Q: What does r²SCAN give for SnIn$_{2}$MgAs$_{4}$ [I-42m] (0.5 GPa) (remark: without LO-TO splitting)?
A: The highest-frequency Γ mode without LO–TO splitting is 295 1/cm.